First-principles data

* Nb₈NiBeSi₂ (space group P422): r2SCAN meta-GGA shear modulus 121 GPa, Young's modulus 302 GPa